Compound	Symmetry	Functional	Interband ε_2 averaged over 800–2500 nm
V₂SnC	R3̄m	r2SCAN	42